ABC-type thermal Ru ALD on Ru(0001) (A = Ru(C6H6)(chd), B = O2, C = H2) (doses: 10 Pa for 2 s then 100 Pa for 10 s then 100 Pa for 10 s, with 5 s purges, chd: 1,3-cyclohexadiene) was studied in a mean-field microkinetic model on optB88-vdW//rev-vdW-DF2 (worse than guessing on published processes) (remark: this model missed its lab check; depends on steps whose barriers are unknown; the model has no sink for the precursor's carbon, so any that stays limits growth; self-limited growth), where its net Ru deposition per ALD cycle at 200 °C equals 2.0 atoms/nm², its net Ru deposition per ALD cycle at 300 °C equals 1.7 atoms/nm² and its net Ru deposition per ALD cycle at 400 °C equals 1.6 atoms/nm².